At the r2SCAN+rVV10 level, tetragonal (P42/nmc) Hf0.25Zr0.75O2 with Si on 6.25% of the cation sites (stress-free, one quasi-random Zr23Hf7Si2O64 cell) (remark: not checked against measurements; the tetragonal cell is distorted, and is tetragonal only on average) shows a mean optical permittivity of 4.90.
At the r2SCAN+rVV10 level, tetragonal (P42/nmc) Hf0.5Zr0.5O2 with Al on 3.12% of the cation sites and H on 1.56% of the anion sites (stress-free, one quasi-random Zr16Hf15AlO63H cell) (remark: not checked against measurements; the cell is held, and may deform if free) shows a mean optical permittivity of 4.91.
At the r2SCAN+rVV10 level, Ca+W co-substituted ZrO₂ with the tetragonal P42/nmc structure (cation-site fractions: 3.12% Ca, 3.12% W) (cell and ions relaxed to zero stress, single Zr₃₀CaWO₆₄ SQS cell) (remark: not checked against measurements) shows a mean optical permittivity of 5.08.
At the HSE06 hybrid DFT level, S-substituted tetragonal ZrO₂ (P42/nmc) with S on 1.56% of the anion sites (Zr₃₂O₆₃S supercell, cell shape and volume relaxed to zero stress) (remark: not checked against measurements; the tetragonal cell is distorted, and is tetragonal only on average) shows a mean optical permittivity of 4.72.
At the r2SCAN meta-GGA level, the polar Pca2₁ phase of HfO₂ with 12.5 cat.% La and 6.25 cat.% Mo (cell and ions relaxed to zero stress, single Hf₂₆La₄Mo₂O₆₄ SQS cell) (remark: not checked against measurements) shows a mean optical permittivity of 4.85.
At the HSE06 hybrid DFT level, Sc+Mo co-substituted HfO₂ with the tetragonal P42/nmc structure (cation-site fractions: 12.5% Sc, 6.25% Mo) (cell and ions relaxed to zero stress, single Hf₂₆Sc₄Mo₂O₆₄ SQS cell) (remark: not checked against measurements; the tetragonal cell is distorted, and is tetragonal only on average) shows a mean optical permittivity of 4.52.
According to DFT-LDA, t-phase ZrO₂ (P42/nmc) with 6.25% Tm (cation-site basis) and 1.56% compensating O vacancies (O-site basis) (cell and ions relaxed to zero stress, single Zr₃₀Tm₂O₆₃ SQS cell) (remark: not checked against measurements) has a mean optical permittivity of 5.52.
According to DFT (PBEsol), tetragonal (P42/nmc) ZrO2 with Ba on 3.12% of the cation sites and W on 3.12% of the cation sites (stress-free, one quasi-random Zr30BaWO64 cell) (remark: not checked against measurements) has a mean optical permittivity of 5.55.